First-principles data

formula & symmetry & system & functional & remark & result & measured \\
\hline
Ge₂SSe & Pmc2₁ & two-dimensional (2D) nanosheet, number of layers: 2 & LDA & doubtful & conduction band minimum below the vacuum level 3.69 eV & - \\
MgZnCl₄ (magnesium zinc chloride) & C2/m & two-dimensional (2D) nanosheet, 1L & PBE0@PBE & - & calculated E_gap 6.88 eV & - \\
Nb2C & Pnma & (100) surface, 5.4 Å film & PBEsol & - & surface energy 3.41 J/m^2 & - \\
antifluorite dilithium selenide & - & - & HSE06 & - & calculated E_gap 3.84 eV & - \\
Li₂ZrN₂ (lithium zirconium nitride) & P3̄m1 & (101̄1) face, 5.0 Å slab & PBEsol & - & mean nearest-neighbor separation 2.053 Å; extent of the slab's atomic coordinates along the surface normal 4.389 Å; minimum distance between any two atoms 1.941 Å & - \\
intermetallic CoFe & P6̄m2 & (112̄0) face, 7.4 Å slab & MEAM (force field) & - & surface energy 2.30 J/m^2 & - \\
Lu₃AlO₆ (lutetium aluminum oxide) & R3̄ & - & LDA & - & mean atomic volume 12.0 Å³/atom & - \\
Al2SeS & P63mc & sheet, 1 layer & MACE-MPA-0+D3(BJ) (machine-learned potential) & - & energy of cleavage 0.18 J/m^2 & - \\
Ga₄Se₃S & P3m1 & Se_S⁰ (site 1 of 2), supercell size: 48 atoms & PBE+D3(BJ) & - & avg. 1NN radial relaxation around the defect (+ outward, − inward) 0.057 Å; maximum host-atom displacement 0.058 Å & - \\
RbLuSe2 & R-3m & (11-20) surface, 4.2 Å film & PBE & - & valence band maximum below the vacuum level 5.05 eV & - \\
C40 NbSi2 & P6422 & (0001) surface, 4.4 Å film & r2SCAN & - & WF 4.33 eV & NbSi2 (P6222): work function = 4.2 eV \\
Al₆As₅P & Cm & (010) face, 12.1 Å slab & HSE06@PBE & - & valence band maximum below the vacuum level 5.78 eV & - \\